LDA run on Co₂GeSi in P2₁/m, no. 11 finished: electronic density of states near the Fermi level (within about 0.4 eV) = 0.658 states/eV per atom, spin polarization near EF = -3.30 %, maximum atom-resolved spin moment = 0.084 μB
AM05 run on FeNiB₂ in Pmc2₁, no. 26, 1/1 SL (remark: doubtful: the average over energy may be far from the value at the Fermi level itself, and can even change the other way) finished: electronic density of states near the Fermi level (within about 0.4 eV) = 0.402 states/eV per atom
PBE+SOC run on MoWGe₂Si₂ in Amm2, no. 38, 1/1 SL finished: electronic density of states near the Fermi level (within about 0.4 eV) = 0.187 states/eV per atom
r2SCAN run on ZnCdTi₂C₂Se₂ in Pmm2, no. 25, 2/2 SL finished: electronic density of states near the Fermi level (within about 0.4 eV) = 0.106 states/eV per atom
r2SCAN run on WMoCSi in P3m1, no. 156 finished: electronic density of states near the Fermi level (within about 0.4 eV) = 0.394 states/eV per atom
PBE run on CoCu in P4/mmm, no. 123, 1/1 SL finished: electronic density of states near the Fermi level (within about 0.4 eV) = 1.048 states/eV per atom, spin polarization near EF = -68.10 %, maximum atom-resolved spin moment = 1.707 μB, ħω_p (directional average) = 6.356 eV, Drude ħω_p (ab-plane component) = 6.324 eV, intraband plasma energy for polarisation parallel to the c axis = 6.419 eV
r2SCAN run on MnFeNi₂Ge₂ in P3̄m1, no. 164, 1/1 SL finished: electronic density of states near the Fermi level (within about 0.4 eV) = 0.552 states/eV per atom, spin polarization near EF = -40.22 %, maximum atom-resolved spin moment = 3.640 μB
PBEsol run on CuRuRhNiAl₄ in Pm, no. 6, 2/2 SL finished: electronic density of states near the Fermi level (within about 0.4 eV) = 0.349 states/eV per atom
rSCAN run on TaNb₅C₃N₃ in P31m, no. 157, 1/1 SL finished: electronic density of states near the Fermi level (within about 0.4 eV) = 0.393 states/eV per atom
PBE run on BaSrPt₂As₂ in P3̄m1, no. 164 finished: electronic density of states near the Fermi level (within about 0.4 eV) = 0.543 states/eV per atom
LDA run on PdRh in P4/mmm, no. 123, 1/1 SL finished: electronic density of states near the Fermi level (within about 0.4 eV) = 1.606 states/eV per atom
PBE run on BaSrPt₂AsP in P3̄m1, no. 164, 2/2 SL finished: electronic density of states near the Fermi level (within about 0.4 eV) = 0.552 states/eV per atom
PBE run on Fe₂CoPt₃Rh₂ in Pmm2, no. 25 finished: electronic density of states near the Fermi level (within about 0.4 eV) = 1.000 states/eV per atom, spin polarization near EF = -9.30 %, maximum atom-resolved spin moment = 3.083 μB
r2SCAN run on CoMn in P6̄m2, no. 187 finished: electronic density of states near the Fermi level (within about 0.4 eV) = 1.279 states/eV per atom
LDA run on TaWN₂ in P6̄m2, no. 187 finished: electronic density of states near the Fermi level (within about 0.4 eV) = 0.397 states/eV per atom
LDA run on SnSiGe in Pmma, no. 51, 1/1 SL finished: electronic density of states near the Fermi level (within about 0.4 eV) = 0.123 states/eV per atom